First-principles data

formula & symmetry & system & theory & mean lattice thermal conductivity at 300 K by the Boltzmann equation in HSE06, with one element's mass changed [W/(m K)] & lattice thermal conductivity in its best direction at 300 K by the Boltzmann equation in HSE06, with one element's mass changed [W/(m K)] & lattice thermal conductivity in its worst direction at 300 K by the Boltzmann equation in HSE06, with one element's mass changed [W/(m K)] & ratio of the best direction's lattice thermal conductivity to the worst's at 300 K by the Boltzmann equation in HSE06, with one element's mass changed & mean lattice thermal conductivity with one isotope of each element at 300 K by the Boltzmann equation in HSE06, with one element's mass changed [W/(m K)] & mean width of the phonons, as a share of their frequency, at 300 K by the Boltzmann equation in HSE06, with one element's mass changed [%] \\
\hline
CuAu-ordered GaAlN2 & P-4m2 & temperature: 300, grain: 20, mass of: Al, mass: 69.7 & Boltzmann equation in the hybrid HSE06, with Al's mass set to 69.7 & 230.55 & 235.20 & 221.25 & 1.06 & 290.26 & 0.18 \\
dolomite-type MgSn(BO3)2 & - & temperature: 300, grain: 20, mass of: Mg, mass: 118.7 & Boltzmann equation in the hybrid HSE06, with Mg's mass set to 118.7 & 11.67 & 12.49 & 10.03 & 1.24 & 12.46 & 0.89 \\
MgGa2N2 & R-3m & temperature: 300, mass of: Mg, mass: 4.0 & Boltzmann equation in the hybrid HSE06, with Mg's mass set to 4 & 34.84 & 35.87 & 34.32 & 1.05 & 36.55 & 1.29 \\
cubic BaSnO3 & Pm-3m & temperature: 300, grain: 20, mass of: O, mass: 4.0 & Boltzmann equation in the hybrid HSE06, with O's mass set to 4 & 12.82 & 12.82 & 12.82 & 1.00 & 13.29 & 2.22 \\
calcite-type GaBO3 & R-3c & temperature: 300, mass of: Ga, mass: 27.0 & Boltzmann equation in the hybrid HSE06, with Ga's mass set to 27 & 25.91 & 26.21 & 25.77 & 1.02 & 26.36 & 0.83 \\
chalcopyrite CuAlS2 & I-42d & temperature: 300, mass of: Al, mass: 63.5 & Boltzmann equation in the hybrid HSE06, with Al's mass set to 63.5 & 7.80 & 8.05 & 7.67 & 1.05 & 7.84 & 3.23 \\